Calculated properties

r²SCAN + T-matrix and Boltzmann transport gives the P_{O} defect in ZnInGaO4 [R3m] (ordered crystal model, O site in a 3 Ga/1 Zn coordination shell, defect charge q = -1, N_def = 1×10^20 cm^-3, phonon-electron scattering omitted) (remark: this method missed its lab check on dopants that give free carriers; the defect's scattering is probably a little low; the real, disordered material conducts heat much less well) a mean phonon-defect scattering rate from the force-constant change alone (0.5 THz) of 0.11 ns⁻¹ and a mean phonon-defect scattering rate from the force-constant change alone (1 THz) of 2.5 ns⁻¹.

PBEsol (partly with r²SCAN force constants) + T-matrix and Boltzmann transport gives the Ta_{i} defect in zinc-blende GaAs [F-43m] (charge state +2, 3 unpaired electrons, free-carrier scattering neglected, defect concentration 1 × 10²⁰ cm⁻³) (remark: the same calculation in r2SCAN missed its lab check on dopants that give free carriers; the defect's scattering is probably a little low; leaves out scattering by the defect's spin or reorientation) a mean phonon-defect scattering rate from the force-constant change alone (0.5 THz) of 0.021 ns⁻¹, a mean phonon-defect scattering rate from the force-constant change alone (1 THz) of 0.45 ns⁻¹, a mean phonon-defect scattering rate from the force-constant change alone (1.5 THz) of 12 ns⁻¹, a mean phonon-defect scattering rate from the force-constant change alone (2 THz) of 77 ns⁻¹, a mean phonon-defect scattering rate from the force-constant change alone (3 THz) of 88 ns⁻¹ and a mean phonon-defect scattering rate from the force-constant change alone (4 THz) of 190 ns⁻¹.

r²SCAN + T-matrix and Boltzmann transport gives vanadium replacing Al in sapphire (Al2O3) (charge q = 0, 2S = 2, n_def = 1×10²⁰ cm⁻³) (remark: this method missed its lab check; leaves out scattering by the defect's spin or reorientation) a mean phonon-defect scattering rate from the force-constant change alone (2 THz) of 0.086 ns⁻¹, a mean phonon-defect scattering rate from the force-constant change alone (3 THz) of 0.45 ns⁻¹, a mean phonon-defect scattering rate from the force-constant change alone (4 THz) of 1.5 ns⁻¹, a mean phonon-defect scattering rate from the force-constant change alone (6 THz) of 8.8 ns⁻¹, a mean phonon-defect scattering rate from the force-constant change alone (8 THz) of 23 ns⁻¹ and a mean phonon-defect scattering rate from the force-constant change alone (12 THz) of 52 ns⁻¹.

HSE06 (partly with r²SCAN force constants) + T-matrix and Boltzmann transport gives the Pt_{i} defect in diamond-cubic Ge [Fd-3m] (neutral, defect concentration 1 × 10²⁰ cm⁻³) (remark: the same calculation in r2SCAN missed its lab check; from a small supercell, whose images affect the defect strongly; rough, as an atom is too loosely held to be harmonic) a mean phonon-defect scattering rate from the force-constant change alone (0.5 THz) of 0.020 ns⁻¹, a mean phonon-defect scattering rate from the force-constant change alone (1 THz) of 0.46 ns⁻¹, a mean phonon-defect scattering rate from the force-constant change alone (1.5 THz) of 38 ns⁻¹, a mean phonon-defect scattering rate from the force-constant change alone (2 THz) of 48 ns⁻¹, a mean phonon-defect scattering rate from the force-constant change alone (3 THz) of 93 ns⁻¹ and a mean phonon-defect scattering rate from the force-constant change alone (4 THz) of 88 ns⁻¹.

r²SCAN + T-matrix and Boltzmann transport predicts that the Ge_{Te} defect in zinc-blende ZnTe (defect charge -2, concentration 1e20 cm⁻³, carrier-phonon scattering not included) (remark: this method missed its lab check on dopants that give free carriers; the defect's scattering is probably a little low; the change in the bonds probably reaches beyond the atoms calculated) has a mean phonon-defect scattering rate from the force-constant change alone (0.5 THz) of 0.028 ns⁻¹, a mean phonon-defect scattering rate from the force-constant change alone (1 THz) of 1.3 ns⁻¹, a mean phonon-defect scattering rate from the force-constant change alone (1.5 THz) of 44 ns⁻¹ and a mean phonon-defect scattering rate from the force-constant change alone (2 THz) of 36 ns⁻¹.

r²SCAN + T-matrix and Boltzmann transport gives the P_{i} defect in beta-Si3N4 (net charge +2, 1 unpaired e⁻, 1E20 defects/cc, free-carrier scattering omitted) (remark: this method missed its lab check on dopants that give free carriers; the defect's scattering is probably a little low; leaves out scattering by the defect's spin or reorientation; this method makes the pure crystal's conductivity far too high) a mean phonon-defect scattering rate from the force-constant change alone (2 THz) of 1.1 ns⁻¹, a mean phonon-defect scattering rate from the force-constant change alone (3 THz) of 18 ns⁻¹, a mean phonon-defect scattering rate from the force-constant change alone (4 THz) of 14 ns⁻¹, a mean phonon-defect scattering rate from the force-constant change alone (6 THz) of 45 ns⁻¹, a mean phonon-defect scattering rate from the force-constant change alone (8 THz) of 72 ns⁻¹ and a mean phonon-defect scattering rate from the force-constant change alone (12 THz) of 110 ns⁻¹.

r²SCAN + T-matrix and Boltzmann transport predicts that Mg on C's site in 3C-SiC [F-43m] (charge +1, 1 unpaired electron, Mg relaxed off the site, like an interstitial beside a vacancy, no free-carrier scattering, 1e20 defects/cm³) (remark: this method missed its lab check on dopants that give free carriers; the defect's scattering is probably a little low; leaves out scattering by the defect's spin or reorientation; rough, as its electronic state depends on the k-points) has a mean phonon-defect scattering rate from the force-constant change alone (2 THz) of 2.7 ns⁻¹, a mean phonon-defect scattering rate from the force-constant change alone (3 THz) of 210 ns⁻¹, a mean phonon-defect scattering rate from the force-constant change alone (4 THz) of 78 ns⁻¹, a mean phonon-defect scattering rate from the force-constant change alone (6 THz) of 250 ns⁻¹, a mean phonon-defect scattering rate from the force-constant change alone (8 THz) of 200 ns⁻¹ and a mean phonon-defect scattering rate from the force-constant change alone (12 THz) of 190 ns⁻¹.

HSE06 (partly with r²SCAN force constants) + T-matrix and Boltzmann transport predicts that the Al_{i} defect in zinc-blende InAs (defect charge +3, concentration 1e20 cm⁻³, carrier-phonon scattering not included) (remark: the same calculation in r2SCAN missed its lab check on dopants that give free carriers; the defect's scattering is probably a little low) has a mean phonon-defect scattering rate from the force-constant change alone (0.5 THz) of 0.031 ns⁻¹, a mean phonon-defect scattering rate from the force-constant change alone (1 THz) of 2.3 ns⁻¹, a mean phonon-defect scattering rate from the force-constant change alone (1.5 THz) of 75 ns⁻¹ and a mean phonon-defect scattering rate from the force-constant change alone (2 THz) of 66 ns⁻¹.